DFT results

## ScZrS (P4/nmm), (1 0 0) slab, 7.2 Å film
DFT (PBEsol) results
surface energy: 1.52 J/m²

## Cs₂KRhF₆ (Fm-3m), (1 1 0) slab, 12.7 Å film
SevenNet-l3i5 (machine-learned potential) results
surface energy: 0.29 J/m²

## Au₂Zn₃ (Fdd2), (1 0 0) slab, 9.2 Å film
DFT (PBEsol) results
surface energy: 0.87 J/m²

## BaMnCoP₂ (I-4m2), (1 0 0) slab, 5.7 Å film
PET-OMat-S (machine-learned potential) results
surface energy: 1.18 J/m²

## MoIr₂ (I4₁/amd), (0 0 1) slab, 17.3 Å film
MACE-MPA-0 (machine-learned potential) results
surface energy: 2.99 J/m²

## Ti2ZnGe3 (Amm2), (010) surface, 9.1 Å film
BEEF-vdW results
remark: doubtful: it includes the strain energy of another functional's geometry
surface energy: 1.74 J/m²

## Fr5Br4I (Immm), (100) surface, 5.2 Å film
HSEsol results
remark: doubtful: it includes the strain energy of another functional's geometry
surface energy: 0.14 J/m²

## Sr₆Rh₂Ag (P-31m), (11-20) slab, 7.4 Å film
DFT (PBEsol) results
surface energy: 0.51 J/m²

## Ba₂RhPdGa (P4/nmm), (1 0 1) slab, 8.5 Å film
r2SCAN+SOC results
remark: doubtful: it includes the strain energy of another functional's geometry
surface energy: 0.72 J/m²

## ordered PbS₀.₆Te₀.₄ (R-3m), (0 1 0) slab, 6.5 Å film
HSE06 hybrid DFT results
remark: doubtful: it includes the strain energy of another functional's geometry
surface energy: 0.48 J/m²

## FeCo₃Pt (P2₁/m), (0 1 0) slab, 5.4 Å film
EAM (force field) results
surface energy: 2.34 J/m²

## CsAlSe2 (C2/c), (001) surface, 5.5 Å film
MACE-MPA-0 (machine-learned potential) results
surface energy: 0.37 J/m²

## VW₂GeSi₅ (I4mm), (1 1 0) slab, 4.5 Å film
r2SCAN+SOC results
remark: doubtful: it includes the strain energy of another functional's geometry
surface energy: 2.13 J/m²

## TiNbAlN (P-6m2), (11-20) slab, 4.5 Å film
r2SCAN+SOC results
surface energy: 2.27 J/m²

## TaRh2Zn (I4/mmm), (100) surface, 6.1 Å film
HISS+SOC results
remark: doubtful: it includes the strain energy of another functional's geometry
surface energy: 2.74 J/m²

## SrBi₂O₆ (P-31m), (11-20) slab, 8.4 Å film
optB88-vdW results
remark: doubtful: it includes the strain energy of another functional's geometry
surface energy: 1.14 J/m²

## Hf3TiIn (Cmcm), (001) surface, 4.4 Å film
GAM results
remark: doubtful: it includes the strain energy of another functional's geometry
surface energy: 1.89 J/m²

## Co₃Cu₄ (I4mm), (1 0 0) slab, 3.7 Å film
DFT (PBEsol) results
surface energy: 2.28 J/m²

## Tl₂ReCl₂Br₄ (C2/m), (1 1 0) slab, 23.0 Å film
r2SCAN meta-GGA results
remark: not the ground state
surface energy: 0.07 J/m²

## CaCu₂Ge (P6₃/mmc), (10-10) slab, 10.7 Å film
r2SCAN+SOC results
remark: doubtful: it includes the strain energy of another functional's geometry
surface energy: 1.31 J/m²

## SrIrPdGa₂ (P4/nmm), (1 0 0) slab, 8.7 Å film
PET-OMat-S (machine-learned potential) results
surface energy: 0.86 J/m²

## ScHf4Rh5 (P4/mmm), (101) surface, 9.5 Å film
DFT (PBEsol) results
surface energy: 2.38 J/m²

## Mg₆Rh₂Pd (P-3m1), (0001) slab, 16.9 Å film
r2SCAN+rVV10 results
remark: doubtful: it includes the strain energy of another functional's geometry
surface energy: 1.24 J/m²

## TiTaMoIr (F-43m), (110) surface, 4.4 Å film
r2SCAN meta-GGA results
surface energy: 2.71 J/m²

## ordered In₀.₄Al₀.₆P₀.₆As₀.₄ (Cm), (0 1 0) slab, 6.1 Å film
r2SCAN meta-GGA results
surface energy: 0.85 J/m²

## Ba₅ZnIn₂ (Pbam), (0 1 0) slab, 21.2 Å film
SevenNet-0 (machine-learned potential) results
surface energy: 0.08 J/m²

## Ca4Ga2Al (R-3m), (10-11) surface, 13.1 Å film
DFT-LDA results
remark: doubtful: it includes the strain energy of another functional's geometry
surface energy: 0.90 J/m²

## Sc4Ru2ZnGa (R-3m), (11-20) surface, 11.4 Å film
DFT (PBEsol) results
surface energy: 1.59 J/m²

## ordered HfZr₀.₅Ti₀.₅N (Amm2), (0 1 0) slab, 3.7 Å film
MS-PBEl results
remark: doubtful: it includes the strain energy of another functional's geometry
surface energy: 2.28 J/m²

## YAu₂In (P6₃/mmc), (10-10) slab, 12.2 Å film
HSE06 hybrid DFT results
remark: doubtful: it includes the strain energy of another functional's geometry
surface energy: 1.32 J/m²

## Sc₅S₆ (C2/m), (0 1 0) slab, 5.4 Å film
r2SCAN meta-GGA results
surface energy: 1.61 J/m²

## SrCa₂Au (Pnma), (0 1 0) slab, 9.9 Å film
r2SCAN meta-GGA results
surface energy: 0.47 J/m²